Calculated properties

According to r2SCAN, PdRh₄Zn₅ (#123) has an avg. Bader charge (Rh) of -0.48 e, an avg. Bader charge (Pd) of -0.43 e and an avg. Bader charge (Zn) of 0.47 e.

According to r2SCAN, As₄Ni₂Pd₂TiZr₂ (#6) has an electronic DOS at the Fermi energy of 0.20 per eV per atom.

At the r2SCAN level, BaPt₁₀Sr (#47) shows a ρ × λ (worst axis) of 17.1 ×10⁻¹⁶ Ω m².

At the r²SCAN+U level, HgO₈P₂Pu (#12) shows a P–O nearest-neighbor distance of 1.53 Å, a Hg–O nearest-neighbor distance of 2.01 Å and a Pu–O nearest-neighbor distance of 2.21 Å.

At the r2SCAN level, NiScZr (#62) shows an avg. Bader charge (Sc) of 1.39 e, an avg. Bader charge (Zr) of 1.04 e and an avg. Bader charge (Ni) of -2.43 e.

According to r²SCAN+U, Cu₂Fe₃NbO₂₄P₆ (#1) has an avg. Bader charge (Cu) of 1.38 e, an avg. Bader charge (Fe) of 2.07 e, an avg. Bader charge (Nb) of 2.98 e, an avg. Bader charge (P) of 3.90 e and an avg. Bader charge (O) of -1.47 e.

According to r2SCAN, Ir₂NiV (#123) has a cell volume per atom of 12.9 Å³/atom.

At the r2SCAN level, CoCuHfSc (#216) shows a bandgap calculated with spin–orbit coupling (SOC) of 0.00 eV.

At the HSE06 level, Ce₆NO₅ (#12) shows a calculated bandgap energy of 0.00 eV.

At the r2SCAN level, K2Mg2Ge2O7 (P-31m) shows an absolute value of the nuclear quadrupole coupling constant of magnesium of 0.434 MHz, a highest Mg NQR frequency of 0.130 MHz, an electric field gradient V_zz at Ge of 11.5 ×10²¹ V/m², an EFG asymmetry (Ge) of 0.00, an absolute value of the nuclear quadrupole coupling constant of germanium of 54.7 MHz and a highest Ge NQR frequency of 9.12 MHz.

At the r2SCAN level, Ca₂Cl₃GeLaS₄ (#36) shows an enthalpy of formation of -2.06 eV per atom.

According to r2SCAN, Mn2CoZnN (P4/mmm) has a free-carrier plasma frequency of 3.58 eV, an rms electron group velocity at E_F of 4.13 ×10⁵ m/s, a ρλ of 17.1 ×10⁻¹⁶ Ω m², an ω_p,min of 3.23 eV, a largest principal plasma frequency of 3.74 eV and a best-axis ρλ of 15.5 ×10⁻¹⁶ Ω m².

According to r2SCAN, Ru₆YZr₅ (#65) has a C11 of 283 GPa, a C12 of 154 GPa, a C13 of 97.9 GPa, a C22 of 282 GPa, a C23 of 96.6 GPa and a C33 of 338 GPa.

At the r²SCAN+rVV10 level, BaScTe₃ (#62) shows a Ba 5d contribution to N(E_F) in states per eV per Ba atom of 0.080, a Sc 3d contribution to N(E_F) in states per eV per Sc atom of 0.17, a Te 5s contribution to N(E_F) in states per eV per Te atom of 0.006 and a Te 5p contribution to N(E_F) in states per eV per Te atom of 0.66.

According to r2SCAN, Au₄Ca₂Sr (#71) has a shear modulus of 21.0 GPa, a Young's modulus of 56.0 GPa, a Poisson's coefficient ν of 0.33, a ρ of 8.88 g/cm³, a modulus of hydrostatic compression of 53.2 GPa and a Ranganathan–Ostoja-Starzewski anisotropy index of 0.62.

At the r²SCAN+U+rVV10 level, Cl₈NaNi₂Rb (#148) shows an electric field gradient V_zz at Rb of -1.13 ×10²¹ V/m², an EFG asymmetry (Rb) of 0.01, an absolute value of the nuclear quadrupole coupling constant of rubidium of 3.65 MHz, a highest Rb NQR frequency of 1.82 MHz, an electric field gradient V_zz at Na of -0.084 ×10²¹ V/m² and an EFG asymmetry (Na) of 0.03.

At the r2SCAN level, C₃Nb₂Sb₃Zr₄ (#15) shows a cell volume per atom of 17.3 Å³/atom.

According to r2SCAN, GaIr₂Mg₄Si (#187) has a C11 of 222 GPa, a C12 of 116 GPa, a C13 of 59.7 GPa, a C33 of 128 GPa and a C44 of 62.6 GPa.

At the r2SCAN level, Ga₂Mg₆Zn (#71) shows a real permittivity ε′ at 633 nm of 3.7 and an imaginary dielectric function ε_2(633 nm) of 4.3.

At the r2SCAN level, Ba₃Ga₂O₈Ti (#164) shows an avg. Bader charge (Ba) of 1.58 e, an avg. Bader charge (Ga) of 1.86 e, an avg. Bader charge (Ti) of 2.35 e and an avg. Bader charge (O) of -1.35 e.

At the r2SCAN level, Au₂Ti₃Zn₄ (#12) shows a free-carrier plasma frequency of 2.87 eV, an rms electron group velocity at E_F of 3.01 ×10⁵ m/s, a ρλ of 19.5 ×10⁻¹⁶ Ω m², an ω_p,min of 1.91 eV, a largest principal plasma frequency of 4.02 eV and a best-axis ρλ of 10.7 ×10⁻¹⁶ Ω m².

According to r2SCAN, K₂Ca(SO₄)₂·H₂O (#11) has a conduction-band effective mass of 0.56 m_e.

According to r2SCAN, Ga₄Ir₅Zn (#123) (remark: metallic, and in good metals electrons carry most of the heat) has a K/μ of 2.56, a compressional wave velocity of 4.86 km s⁻¹, a sound velocity v_T (shear mode) of 2.46 km s⁻¹, a Debye-averaged speed of sound of 2.76 km s⁻¹, a Debye temperature T_D of 343 K and a glass limit of κ_lat of 0.95 W m-1 K-1.

According to r2SCAN, Ag₂Au₃Zn₄ (#12) has an avg. Bader charge (Ag) of -0.03 e, an avg. Bader charge (Au) of -0.65 e and an avg. Bader charge (Zn) of 0.50 e.